Simulation summary

fluorite-type barium difluoride by HSE06+D3 (remark: of the electrons alone, at long wavelengths) → refr. index 1.49, optical birefringence 0.000; vs experiment: refractive index = 1.42 (at 10000 nm)
RbBiGeS4 (P21/c) by HSEsol → calculated VBM–CBM gap 2.61 eV; vs experiment: RbBiGeS4 (monoclinic): band gap = 2.23 eV